PBE+D4 predicts that Ga2Al2AsP3 (space group No. 42) (uniaxially strained by -1% along [010]) has a hole mass (harmonic mean over directions) of 0.257 m_e, an energy relative to the unstrained cell of 0.826 meV/atom and a uniaxial stress, positive in tension of -1.288 GPa. r2SCAN+rVV10 predicts that Sr2HfTiO6 (space group No. 25) (biaxially strained by -1.5% in the (010) plane) has a hole mass (harmonic mean over directions) of 1.361 m_e. DFT-PBE predicts that HgZn3S4 (space group Cm) has a hole mass (harmonic mean over directions) of 0.385 m_e. DFT-PBEsol predicts that a freestanding sheet of WMoS2Se2 (ε_biax = +2.25% in plane) has a hole mass (harmonic mean over directions) of 3.012 m_e, an energy relative to the unstrained cell of 14.49 meV/atom and a mean in-plane stress, positive in tension of 3.333 N/m. mBJ gives PbSi2C3 (space group No. 44) (uniaxially strained by +2.4% along [010]) a hole mass (harmonic mean over directions) of 0.869 m_e. rev-vdW-DF2 gives Mo2STe3 (space group No. 156) (biaxially strained by -1% in the (0001) plane) a hole mass (harmonic mean over directions) of 1.552 m_e, an energy relative to the unstrained cell of 2.845 meV/atom and a mean in-plane stress, positive in tension of -1.853 GPa. SCAN predicts that K3Cl2Br (space group No. 164) has a hole mass (harmonic mean over directions) of 1.436 m_e. TPSS gives lithium aluminate (LiAlO2) (space group No. 141) a hole mass (harmonic mean over directions) of 1.355 m_e. PBE+D3 gives ZnSnO2 (space group P4mm) a hole mass (harmonic mean over directions) of 1.177 m_e. DFT-PBEsol gives KSnI2Br (space group No. 38) a hole mass (harmonic mean over directions) of 0.063 m_e. DFT (LDA) predicts that Cd6SeSTe4 (space group No. 143) has a hole mass (harmonic mean over directions) of 0.135 m_e. DFT-r2SCAN gives Cs6O2BrI (space group P4/mmm) a hole mass (harmonic mean over directions) of 1.028 m_e. LDA (VWN) gives GeTiO3 (space group No. 221) (remark: doubtful) a hole mass (harmonic mean over directions) of 1.442 m_e. DFT-PBE predicts that Ca2TiSnO6 (space group No. 225) (remark: doubtful) has a hole mass (harmonic mean over directions) of 1.103 m_e. DFT-PBEsol gives Pb2BiNbO6 (space group No. 25) (remark: doubtful) a hole mass (harmonic mean over directions) of 1.507 m_e. DFT-PBE predicts that Pb4SnTe5 (space group No. 139) has a hole mass (harmonic mean over directions) of 0.105 m_e, a shear modulus (Hill average) of 25.42 GPa, a Young's modulus (Hill average) of 62.60 GPa, an elastic constant C11 of 71.19 GPa and an elastic constant C12 of 40.66 GPa.